NiAu$_6$Ta (space group P4/mmm) by r2SCAN → calculated density 17.62 g/cm3, mean nearest-neighbor separation 2.845 Å, lattice parameter along the a axis 4.096 Å, c 7.982 Å, mean distance between the tantalum site and the 12 closest atoms 2.892 Å
Al$_2$Mg$_3$S$_5$Se (space group R3) by HSE06 → calculated density 2.351 g/cm3, mean nearest-neighbor separation 2.337 Å, lattice parameter along the a axis 6.932 Å, c 18.64 Å, mean distance between the magnesium site and the 4 closest atoms 2.471 Å
Cu3Ag2Sn (space group Amm2) by r2SCAN → calculated density 9.517 g/cm3, mean nearest-neighbor separation 2.651 Å, lattice parameter along the a axis 3.984 Å, lattice constant b 4.004 Å, c 11.48 Å, mean distance between the silver site and the 13 closest atoms 2.889 Å
Sb$_3$Al$_5$PAs$_7$ (space group R3m) by r2SCAN → calculated density 4.155 g/cm3, mean nearest-neighbor separation 2.508 Å, lattice parameter along the a axis 3.975 Å, c 92.49 Å, mean distance between the antimony site and the 4 closest atoms 2.888 Å